Simulation summary

| Crystal | Symmetry | Case | Functional | Remark | Result |
|---|---|---|---|---|---|
| BeS | P42/mnm | - | DFT-PBEsol | - | harmonic average of the effective mass of holes over crystal directions 0.623 m_e |
| AsNbO4 | Cmmm | - | DFT-PBE | - | harmonic average of the effective mass of holes over crystal directions 1.510 m_e |
| BaS2 | C2/c | +2.25% shear strain between [100] and [010] | DFT-PBE | doubtful | harmonic average of the effective mass of holes over crystal directions 1.526 m_e |
| MgCd2ZnS4 | P3m1 | +2% axial strain along [1-100] at fixed cross-section | DFT-r2SCAN | - | harmonic average of the effective mass of holes over crystal directions 0.531 m_e; ΔE vs. the undeformed cell 2.256 meV/atom; applied uniaxial stress (σ > 0 for tension) 1.760 GPa |
| Cs5AgTe3 | P-62m | - | DFT-PBEsol | - | harmonic average of the effective mass of holes over crystal directions 1.649 m_e; C11 18.34 GPa; C12 15.20 GPa; C13 -0.37 GPa; C33 14.38 GPa |
| BaTiO2S | Pmm2 | - | DFT-PBEsol | - | harmonic average of the effective mass of holes over crystal directions 0.802 m_e |
| Sn4S3Se5 | Cm | ε_biax = +2% in the (100) plane, all other strains zero | PBEsol+D3(BJ) | doubtful | harmonic average of the effective mass of holes over crystal directions 0.793 m_e |
| Cs2PdF6 | Fm-3m | -1% uniaxial strain along [111] | DFT-PBEsol | doubtful | harmonic average of the effective mass of holes over crystal directions 5.732 m_e |
| AgCuO | Cmme | - | DFT (LDA) | doubtful: the gap is so narrow that the bands may be inverted | harmonic average of the effective mass of holes over crystal directions 0.218 m_e |
| ZrSi2O6 | C222 | uniaxial [100] strain of -1% | optB88-vdW | doubtful | harmonic average of the effective mass of holes over crystal directions 1.944 m_e |
| W2Mo2S7Se | Pm | biaxially strained by -1.5% in the (001) plane | GFN1-xTB (tight binding) | doubtful: it relaxed to a cell whose proportions differ from the given one's by over 8% | harmonic average of the effective mass of holes over crystal directions 0.860 m_e; ΔE vs. the undeformed cell 5.224 meV/atom; ⟨σ_∥⟩ (tension positive) -3.295 GPa |
| Mg2GeSiO6 | Cc | - | DFT (LDA) | - | harmonic average of the effective mass of holes over crystal directions 3.621 m_e |
| Pb3HfTi2O9 | Cmmm | external pressure of 8 GPa | optB88-vdW | - | harmonic average of the effective mass of holes over crystal directions 0.448 m_e |
| Mg4GeSiO8 | P3m1 | - | DFT-r2SCAN | - | harmonic average of the effective mass of holes over crystal directions 3.832 m_e |
| CdZnSSe | P3m1 | uniaxial [0001] strain of +2.4% | DFT-PBEsol | - | harmonic average of the effective mass of holes over crystal directions 0.219 m_e; ΔE vs. the undeformed cell 3.770 meV/atom; applied uniaxial stress (σ > 0 for tension) 2.252 GPa |
| YSc3InN5 | R3m | - | DFT-PBEsol | - | harmonic average of the effective mass of holes over crystal directions 0.397 m_e |
| TaNb2AsO10 | Pm | external pressure of 2.5 GPa | DFT-PBE | doubtful | harmonic average of the effective mass of holes over crystal directions 7.342 m_e |
| ZnCdTa2O7 | Imma | - | DFT-PBEsol | - | harmonic average of the effective mass of holes over crystal directions 1.270 m_e |
| BaSrZn2O2S2 | Amm2 | -2.25% biaxial strain in the (001) plane, other dimensions held | r²SCAN+rVV10 | - | harmonic average of the effective mass of holes over crystal directions 0.679 m_e |
| Ag3CuCl2Br2 | R-3m | - | GFN1-xTB (tight binding) | doubtful | harmonic average of the effective mass of holes over crystal directions 3.799 m_e |
| Al3P2As | P3m1 | - | DFT-PBEsol | - | harmonic average of the effective mass of holes over crystal directions 0.308 m_e |
| Ag3AsO3 | R3c | ε_biax = +2% in the (0001) plane, all other strains zero | AM05 | - | harmonic average of the effective mass of holes over crystal directions 1.167 m_e |
| Rb2LiLuCl6 | R-3m | with the lattice vectors of Cs2LiLuCl6 | DFT (LDA) | - | harmonic average of the effective mass of holes over crystal directions 1.494 m_e |
| PtSe2 (platinum(IV) selenide) | - | 2D form | GFN1-xTB (tight binding) | - | harmonic average of the effective mass of holes over crystal directions 2.033 m_e |
| GaAl4P4As | R3m | external pressure of 8 GPa | DFT-r2SCAN | - | harmonic average of the effective mass of holes over crystal directions 0.359 m_e |
| GaIn3O6 | Cm | biaxially strained by +1.6% in the (001) plane | DFT-PBE | doubtful | harmonic average of the effective mass of holes over crystal directions 1.596 m_e |
| Si5GeN8 | Cc | under +2.25% shear between [001] and [010] | DFT-r2SCAN | doubtful | harmonic average of the effective mass of holes over crystal directions 1.391 m_e |
| Pb4SSeTe2 | Pmm2 | biaxially strained by +0.8% in the (001) plane | DFT-PBE | - | harmonic average of the effective mass of holes over crystal directions 0.130 m_e; ΔE vs. the undeformed cell 1.033 meV/atom; ⟨σ_∥⟩ (tension positive) 0.638 GPa |
| Pb3CdSe2Te2 | R3m | - | DFT-PBEsol | - | harmonic average of the effective mass of holes over crystal directions 0.274 m_e |
| Pb2LaNbO6 | Pmm2 | uniaxial [001] strain of -1% | DFT-PBE | doubtful | harmonic average of the effective mass of holes over crystal directions 0.982 m_e |
| SnGe2O6 | C2 | - | DFT-PBEsol | doubtful | harmonic average of the effective mass of holes over crystal directions 5.399 m_e |
| Zn8Se7Te | R3m | uniaxial [0001] strain of -0.75% | DFT-PBEsol | - | harmonic average of the effective mass of holes over crystal directions 0.277 m_e; ΔE vs. the undeformed cell 0.431 meV/atom; applied uniaxial stress (σ > 0 for tension) -0.723 GPa |